First-principles data

Crystal  System  Functional  Remark  Classical capture barrier from the configuration-coordinate curves (electron capture at charge +4) [eV]  Marcus capture barrier (electron capture at charge +4) [eV]
baddeleyite-type hafnium oxide  S-on-O substitution (SO), 3-fold Hf-coordinated O site, mean distance 2.08 Å, total magnetic moment 0 μB for q = +4 and 1 μB for q = +3, metastable configuration for q = +3  HISS  it has rearranged away from the named sites; the same atoms are lower as another defect; a lower electronic state was found; one charge is never the lowest (negative U); the carrier moves to other atoms on the way, and a lower barrier may exist; such barriers missed their lab check, and real ones can be far lower  2.15  0.16